Simulation summary

Formula	Case	Method	Remark	Result
F-covered Au(111) (7.7 F atoms per nm² on the terrace)	etch step *AuF + *F → AuF2(g) (the Au is an adatom, and takes F from the terrace), 1.16 nm² slab cell	r²SCAN+rVV10	the initial surface has a lower form	ZPE correction to the activation energy -0.01 eV
Cl-covered Si(001)-2×1	reaction C (second layer) + Si (top layer) → C (top layer) + Si (second layer) (direct exchange between the top two layers; the two bonded atoms swap places directly, with no adatom or vacancy to help), 2.36 nm² cell	r²SCAN+rVV10	-	zero-point energy correction to the activation energy -0.03 eV; ΔZPE of reaction 0.00 eV
clean (2×1)-reconstructed Si0.75Ge0.25(001) under −1.0% epitaxial strain, matched to Si	reaction SiH4(g) → SiH3* + H* (dissociative adsorption) at the two atoms of one dimer (bare Ge and bare Ge), in-plane supercell area 2.36 nm²	r²SCAN+rVV10	one random arrangement of the alloy	ZPE contribution to the surface reaction barrier E_a, referenced to the adsorbed reactant -0.04 eV; difference in zero-point energy between the transition state and the separated reactants -0.01 eV; zero-point vibrational contribution to ΔE_ads in the pre-reaction state 0.03 eV; change in the product's energy relative to the separated reactants on including ZPE 0.04 eV
bare rutile SnO2(110)	reaction HfCl4 → HfCl3* + Cl* (dissociative adsorption), in-plane supercell area 1.29 nm²	r²SCAN+rVV10	sensitive to the slab's thickness; the saddle may be that of another motion	ZPE contribution to the surface reaction barrier E_a, referenced to the adsorbed reactant -0.02 eV; difference in zero-point energy between the transition state and the separated reactants 0.02 eV
amorphous HfF4	ligand transfer F* + Hhfac → hfac* + HF, which hands hfac to a top Hf atom (originally bonded to 6 F), 1.39 nm² cell	r²SCAN+rVV10	one site of one small amorphous model; the saddle may be that of another motion	zero-point energy contribution to the activation energy from the adsorbed state -0.07 eV; ΔZPE‡ (separated reactants → TS) -0.06 eV
H-covered InP(001)-2×2	reaction CH3(g) + H* → CH4(g) (abstraction by a radical) at a surface P atom, one H on each dimer, 1.39 nm² cell	r²SCAN+rVV10	-	ZPE contribution to the surface reaction barrier E_a, referenced to the adsorbed reactant 0.00 eV; difference in zero-point energy between the transition state and the separated reactants 0.04 eV; zero-point vibrational contribution to ΔE_ads in the pre-reaction state 0.04 eV; ZPE contribution to the overall reaction energy, with reactants and products both at infinite separation 0.17 eV
hydroxylated α-cristobalite SiO2(101) with 4.9 single silanols per nm²	etch step (*O)SiF3 + HF(g) → *OH + SiF4(g) (HF breaking the last Si-O back bond, with a neighbouring group of the surface as the proton's relay; once the site has reacted with 2 HF), 1.63 nm² slab cell	r²SCAN+rVV10	-	zero-point energy contribution to the activation energy from the adsorbed state 0.02 eV; ΔZPE‡ (separated reactants → TS) 0.10 eV; change in zero-point energy on adsorption, before reaction 0.07 eV; ZPE(separated products) − ZPE(separated reactants) 0.07 eV
H-terminated Si(111)	reaction SiHCl(g) + H* → SiH2Cl* (insertion in a surface bond) at a surface Si atom, A_cell = 1.15 nm²	r²SCAN+rVV10	-	zero-point vibrational energy (ZPVE) correction to the barrier from the adsorbed state -0.01 eV; zero-point vibrational energy (ZPVE) correction to the transition state energy with respect to the isolated reactants 0.04 eV; ΔZPE_ads (pre-reaction state) 0.05 eV; zero-point correction to the reaction energy (from the separated reactants to the product) 0.11 eV